Calculated properties

formula & symmetry & case & method & remark & result \\
\hline
a-InGaZnO (In:Ga:Zn = 2:1:1) & - & In atom (bonded to 5 O; 3.98 Å from the defect) at an O vacancy (charge 0; the missing O was bonded to 1 In, 2 Ga and 1 Zn; nearest metals Ga at 1.6 Å, Ga at 1.6 Å, In at 2.2 Å, Zn at 2.4 Å and In at 3.7 Å) & r2SCAN meta-GGA & not checked against measurements; a learned potential made the glass; with the core hole its sign may differ & initial-state In 1s core-level binding energy shift relative to the In average in the defect-free film 0.44 eV; change in the atom's initial-state In 1s binding energy on introducing the defect 0.04 eV \\
zinc-blende SiC & - & Fe$_{Si}$ defect, neutral & r²SCAN + T-matrix & not checked against measurements & lowest phonon scattering resonance frequency (sharp or broad) from phase-shift analysis 7.4 THz \\
MFM capacitor at 0 V (ferroelectric: Pca21 Hf$_{0.5}$Zr$_{0.5}$O$_{2}$ (111), both electrodes: Pt (111)) & - & 6 cation planes thick, ordered alloy, fcc Pt strained to fit the film, abrupt single-domain model, polarization counted from cubic fluorite, polarized from bottom to top, with one O vacancy just above cation plane 4 from the bottom (by its place in the cubic fluorite), on a site that is fourfold in the bulk, one per 45 Å², neutral cell & RPBE on r²SCAN+rVV10 geometries & not checked against measurements; an electrode reconstructed; includes a change in the film far from the defect & uncorrected E$_{vac}$ relative to O$_{2}$ at 0 K 5.12 eV \\
O_i near the Al$_{2}$O$_{3}$/GaN(0001) interface & - & 3.8 Å into the amorphous Al2O3 from interface 1, the Ga face, (0001), of GaN against Al2O3, bonded to 2 Al + 1 O at charge 0, bonded to 3 Al at charge -2 & TASK & one site in one model; a metastable level in HSE06; the same calculation in HSE06 missed its lab check & E(0/-1) − E$_{V}$, with E$_{V}$ of GaN 0.58 eV; E(-1/-2) − E$_{V}$, with E$_{V}$ of GaN 0.29 eV \\
hydroxylated monoclinic HfO2(-111), with 2.3 terminal OH and 2.3 bridging OH per nm² & - & band of the Si-O stretch of O bonded to Hf and Si (one mode per cell) at the reacting site after the step O-H* + SiMe3Cl → O-SiMe3* + HCl, 1.3 nm² cell & r²SCAN+rVV10 & such values missed their lab check in r2SCAN+rVV10; the product may have lower forms & harmonic frequency 953 cm^-1; ω$_{harm}$ (D in place of H) 949 cm^-1 \\
homogeneous gas reaction in which Pt(CH$_{3}$)$_{2}$ oxidatively adds H$_{2}$S to afford PtH(CH$_{3}$)$_{2}$(SH) & - & - & transition-state theory with Eckart tunneling on PBE0-D3(BJ)//ωB97X-D3(BJ) & the same calculation in ωB97M-V missed its lab check on rates; overstated, as the saddle lies below the reactants; may be far slower at low pressure & decadic logarithm of the reaction rate constant in cm³ per molecule per second at 100 °C in the high-pressure limit -9.4; decadic logarithm of the reaction rate constant in cm³ per molecule per second at 200 °C in the high-pressure limit -9.4; decadic logarithm of the reaction rate constant in cm³ per molecule per second at 300 °C in the high-pressure limit -9.5; decadic logarithm of the reaction rate constant in cm³ per molecule per second at 400 °C in the high-pressure limit -9.8 \\
a-InGaZnO (In:Ga:Zn = 1:1:2) & - & O atom (bonded to 1 In, 1 Ga and 2 Zn; 2.68 Å from the defect) at an O vacancy holding two H (charge 0; as two H on metals; the missing O was bonded to 2 In and 2 Zn; nearest metals Zn at 1.8 Å, In at 2.2 Å, In at 2.4 Å, Zn at 2.6 Å and Ga at 3.3 Å) & r2SCAN meta-GGA & such values missed their lab check; a learned potential made the glass & ¹⁷O quadrupolar coupling constant C_Q -4.52 MHz; electric field gradient asymmetry parameter 0.53 \\
the aqueous cleavage of the Si-O bond of Si(OH)3-OSO2OH (a cluster model of SiO2 in sulfuric acid) by HO2⁻ (keeping its O-O bond) & - & 3 further explicit waters, etchant at 1 mol/L, associative path & PBE0-D3(BJ)/SMD//B3LYP-D4 & this method missed its lab check & Gibbs free energy change from the separated reactants to the product complex at 25 °C -125.6 kJ/mol \\
α-cristobalite SiO$_{2}$(101) surface with 4.9 single silanol groups per nm² & - & band of the umbrella of CH3 bonded to N (one mode per cell) at the reacting site before the step O-Hf(C5H5)(NMe2)(OH)* + H2O → O-Hf(C5H5)(OH)2* + HNMe2 (earlier: HfCp(NMe2)3 binds at O-H and loses NMe2 as HNMe2, then H2O replaces the grafted group's NMe2 with OH, releasing HNMe2), 1.6 nm² cell & r²SCAN+rVV10 & not checked against measurements & integrated IR absorption intensity per cell, polarised along the surface normal 0.0 km/mol \\
a-In-Zn-O (cation ratio In:Zn = 2:1) & - & Zn atom (bonded to 4 O; 3.67 Å from the defect) at interstitial H (charge +1; as a hydroxyl; nearest metals Zn at 2.3 Å, In at 2.6 Å, In at 2.7 Å, In at 2.7 Å and In at 2.8 Å) & LAK on r²SCAN geometries & such values missed their lab check; a learned potential made the glass; the structure isn't a minimum in HSE06 & ⁶⁷Zn quadrupole coupling C_Q (eQV_zz/h) -24.3 MHz \\
gaseous TiCpBr2 & - & name: dibromo(cyclopentadienyl)titanium & G0W0@ωB97X-D3(BJ)//ωB97X-D3(BJ) & not checked against measurements & ionisation energy of occupied level 1, counted from the highest, degenerate levels grouped 8.2 eV; ionisation energy of occupied level 2, counted from the highest, degenerate levels grouped 9.4 eV; ionisation energy of occupied level 3, counted from the highest, degenerate levels grouped 10.1 eV; ionisation energy of occupied level 4, counted from the highest, degenerate levels grouped 10.5 eV; ionisation energy of occupied level 5, counted from the highest, degenerate levels grouped 10.7 eV; ionisation energy of occupied level 6, counted from the highest, degenerate levels grouped 10.8 eV \\
a Ge dangling bond (backed by three Ge) near the interface of GeO2 on Ge(001) & - & 1.5 Å into the Ge from interface 2, total charge 0, reaction: Ge-H → H in one of that atom's back bonds & r2SCAN meta-GGA & one path at one site in one model; only H's modes are counted, with one too many at the saddle; not checked against measurements & ΔZPE of the forward barrier for H -0.029 eV; ZPE correction to the forward barrier (D) -0.020 eV; ΔZPE of the reverse barrier with hydrogen -0.008 eV; change in reverse barrier height due to zero-point energy, D case -0.005 eV; ZPE correction to ΔE$_{rxn}$ with ordinary hydrogen (protium) -0.021 eV; reaction ZPE change, products minus reactants, with D -0.015 eV \\
a free-standing (001) film of 6 cation layers cut from polar orthorhombic (Pca21) Hf0.5Zr0.5O2 & - & polar axis c, Hf and Zr in alternate planes, 1×2 cell, with 2 × (OH⁻ added on the positive face and H⁺ added on the negative face), doped with 1 Y for Hf and 1 interstitial H per 53 Å² cell, dopants in the outermost cation layer at the polarization's positive face & r²SCAN+rVV10 & not checked against measurements; includes a lasting rearrangement of the host; sensitive to the arrangement of H; the k-mesh can miss a band edge & ionisation energy E$_{I}$ on the P+ side 6.27 eV; VBM depth below the vacuum level of the negative polar face 5.83 eV; electron affinity of the positive polar surface 2.12 eV; EA (negative polar face) 1.68 eV; calculated energy gap (counting any surface states) 4.15 eV \\
Ir & Fm-3m & cleavage through a sheet of In on Ir sites in the (111) plane, 3.91 In per nm² or 1 per 4 primitive cells of the plane, neutral cell, cut between atomic planes 2.22 Å apart & r2SCAN meta-GGA & this method missed its lab check & segregation energy per In atom from the bulk to the relaxed fracture surface (negative for an embrittler) -1.56 eV; change in relaxed work of separation ΔW$_{sep}$/W$_{sep}$,0 relative to the pure crystal -19.4 % \\
second intermediate in the aqueous cleavage of the Sc-O bond of Sc(OH)2(H2O)-OSi(OH)3 (a cluster model of a silicate of Sc) by F⁻ & - & 3 further explicit waters, etchant at 1 mol/L, a path on which the metal first binds the new group; at this point: with the bond whole and a new group other than water on the metal & B3LYP-D4/C-PCM & - & r(Sc–O_leaving) 2.367 angstrom; new Sc–F bond length 1.945 angstrom; entering group–reaction centre–leaving group bond angle 174 ° \\
O vacancy with added F near the amorphous La$_{2}$O$_{3}$/amorphous SiO$_{2}$ interface & - & 0.3 Å into the amorphous SiO2 from interface 1 & r2SCAN meta-GGA & one site in one model; a metastable level in HSE06; the glass itself may hold the carrier; the same calculation in HSE06 missed its lab check & thermodynamic transition level ε(+1/0) relative to the valence band maximum of amorphous La$_{2}$O$_{3}$ 3.73 eV \\
CuAu-type InGaAs$_{2}$ & - & Si$_{In}$-Zn$_{Ga}$ associate, In and Ga in alternate (001) planes (the real alloy is mostly random), charge 0, C1 symmetry, local vibrational mode: the 3rd highest of 3 & HSE06 at r²SCAN's lattice & - & harmonic wavenumber for a supercell of 64 lattice sites with single-k-point sampling 357 cm^-1 \\
decomposition of adsorbed CH$_{2}$C(O)CHC(C)O to adsorbed CH$_{2}$C(O)CHCO and adsorbed atomic carbon on the Rh(100) surface & - & - & rev-vdW-DF2 & this method missed its lab check & E$_{TS}$ − E$_{IS}$, with the adsorbed reactant as initial state 0.89 eV \\
a-Ga-Zn-O (cation ratio Ga:Zn = 1:5) & - & O atom (bonded to 1 Ga and 2 Zn at 1.84 to 2.00 Å), defect-free, quenched sample 7 & r²SCAN with semicore states & such values missed their lab check; a learned potential made the glass & ¹⁷O quadrupolar coupling constant C_Q 3.46 MHz \\
a-Ga-Zn-O (cation ratio Ga:Zn = 2:1) & - & O atom (bonded to 2 Ga and 2 Zn at 1.86 to 2.14 Å), defect-free, quenched sample 5 & r²SCAN with semicore states & such values missed their lab check; a learned potential made the glass & ¹⁷O quadrupolar coupling constant C_Q 1.79 MHz \\
a-In-Ga-O (cation ratio In:Ga = 1:5) & - & O atom (bonded to 3 Ga; 2.88 Å from the defect) at an O vacancy holding one H (charge -1; as H on metal; the missing O was bonded to 3 Ga; nearest metals Ga at 1.4 Å, Ga at 1.9 Å, Ga at 2.0 Å, Ga at 3.2 Å and Ga at 3.5 Å) & LAK on r²SCAN geometries & such values missed their lab check; a learned potential made the glass; metals trap two of the electrons, and in HSE06 such forms are almost never as stable as charge +1 & ¹⁷O quadrupolar coupling constant C_Q 5.45 MHz \\
bixbyite In$_{2}$O$_{3}$ & Ia-3 & Ga$_{In}$-Ga$_{In}$ associate, charge +1, spin 1/2, on the In site with 6 O at a mean 2.18 Å and the In site with 6 O at a mean 2.19 Å, about C1 symmetry, nucleus: In with 6 O at 2.12 to 2.31 Å, 2.31 Å from the atom with the most spin & PBEsol on HSE06 geometries & the isotropic part lacks core polarization & A$_{iso}$(¹¹⁵In) -54.4 MHz; ¹¹⁵In dipolar hyperfine coupling T (A∥ = A$_{iso}$ + 2T) -2.14 MHz \\
elementary step MoCl$_{4}$(ads) + H(ads) → MoCl$_{3}$(ads) + HCl(ads) on the Si-terminated (110) surface of Mo$_{5}$Si$_{3}$ & - & - & optB88-vdW//rev-vdW-DF2 & this method puts whole depositions too far uphill; a bond is so stretched that an adsorbate may be little more than its pieces & reaction energy at infinite separation of the adsorbed species 0.52 eV \\
a-InGaZnO (In:Ga:Zn = 1:4:1) & - & O atom (bonded to 2 Ga and 1 Zn; 2.70 Å from the defect) at interstitial H (charge -1; as a hydroxyl; nearest metals Zn at 2.4 Å, Ga at 2.4 Å, Ga at 2.4 Å, Ga at 2.5 Å and Ga at 2.7 Å) & r2SCAN meta-GGA & such values missed their lab check; a learned potential made the glass; metals trap two of the electrons, and in HSE06 such forms are almost never as stable as charge +1; includes a lasting rearrangement of the glass & ¹⁷O quadrupolar coupling constant C_Q 5.40 MHz; electric field gradient asymmetry parameter 0.29 \\
titanium aluminum nitride TiAlN$_{2}$ & I4$_{1}$/amd & migration of the B interstitial, on the way B takes a site of N and pushes that atom out, at the highest saddle for diffusion within the (001) plane, B next to 1 N & r2SCAN meta-GGA & rough, from a coarse k-mesh & trace of the relaxation volume tensor 12.9 Å^3 \\
monoclinic ZrO$_{2}$ & - & Cu$_{Zr}$ defect, net spin 3 μB at charge +2 and 2 μB at charge +1 & HISS & the same atoms are lower as another defect; the spin is unsure; such values missed their lab check & vertical emission energy for radiative electron capture at charge state +2 3.88 eV \\
a free-standing (111) film of 6 cation layers cut from polar orthorhombic (Pca21) HfO2 & - & polar axis c, with 1 × (OH⁻ added on the positive face and H⁺ added on the negative face), doped with 2 Al for Hf and 1 O vacancy per 45 Å² cell, dopants in the outermost cation layer at the polarization's positive face & r²SCAN on r²SCAN+rVV10 geometries & the same calculation in r2SCAN+rVV10 missed its lab check; includes a lasting rearrangement of the host; the doped film is only metastable with the dopants in the middle & energy of segregation from the centre of the film (negative if exothermic) -0.958 eV per Al \\
V_S carrying 2 extra F atoms near the amorphous Al$_{2}$O$_{3}$/single-layer MoS$_{2}$ interface & - & 1.5 Å into the monolayer MoS2 from interface 1 & HISS & one site in one model; includes a wider rearrangement of the stack; its depth differs with its charge; not checked against measurements & ΔE$_{rxn}$ for passivation against F$_{2}$ molecules at a mid-gap E$_{F}$ of monolayer MoS$_{2}$ (negative exothermic) -6.42 eV; passivation reaction energy (negative if exothermic) from 2 HF, releasing H2 (Fermi level at mid-gap of monolayer MoS2) -0.34 eV \\
rhombohedral LaAlO$_{3}$ & R-3c & Sr$_{La}$-H$_{i}$ associate, in its lowest form at each charge & r2SCAN meta-GGA & the pair may not be bound; not checked against measurements & trap level E$_{t}$ − E$_{v}$ (-2/0) 3.63 eV \\
PtAl2 & Fm-3m & fluorite-type structure, under a constant hydrostatic pressure of 4 GPa, in shear on (001) along [110], other stresses relaxed, stress and strain counted from the hydrostatic state & r2SCAN meta-GGA & - & Al–Al distance for the most elongated Al–Al neighbor pair under 0% shear strain 2.924 angstrom; Al–Al distance for the most elongated Al–Al neighbor pair under 1.4% shear strain 2.941 angstrom; Al–Al distance for the most elongated Al–Al neighbor pair under 3.5% shear strain 2.970 angstrom; Al–Al distance for the most elongated Al–Al neighbor pair under 7% shear strain 3.021 angstrom \\
W substituting for Al at the coincidence interface of Al3Sc(111) with N-terminated WC-type TaN(0001) & - & substituting on the most open Al site, one solute atom per 0.87 nm², matched at 1:4 surface cells, rotated by 0°, TaN strained by -1.6% and -1.6% & r2SCAN meta-GGA & not checked against measurements; an idealized interface, with no sites tried inside the TaN; a lower, rearranged form isn't counted & energy of the segregated solute minus that of the solute on a substitutional site in bulk Al$_{3}$Sc -0.22 eV \\
hydroxylated anatase TiO$_{2}$(001) at a terminal OH coverage of 4.7 nm⁻² & - & surface O atom (bonded to H and 2 Ti; 1.1 Å below the adsorbate-free surface's top heavy atom) beside the adsorbed product of the step O-H* + TiCl4 → O-TiCl3* + HCl, coverage 0.78 per nm² & r²SCAN on r²SCAN+rVV10 geometries & the real surface's full reconstruction is left out; the product may have lower forms & net Bader charge of the oxygen atom in the ground state -1.29 e; q$_{Bader}$(O) with the core hole (hole charge included) -0.83 e \\